According to r²SCAN, rhombohedral Ba7 Br2 O15 Ru4 (R-3m) has a volume-specific absorption cross-section σ_abs/V of a small sphere in H₂O (400–700 nm) of 3.9 μm²/μm³ and a volume-specific absorption cross-section σ_abs/V of a small sphere in H₂O (700–1350 nm) of 4.8 μm²/μm³.

According to r²SCAN, KNaLaNbO5 (P4/nmm) has an electron effective mass of 0.97 m_0.

According to HSE, trigonal Ca1 La1 O6 Os1 (P312) has a calculated electronic band gap of 0.68 eV.

According to r2SCAN+U, orthorhombic Ba2 Fe1 Mo1 O6 (Immm) has a calculated electronic band gap of 0.80 eV.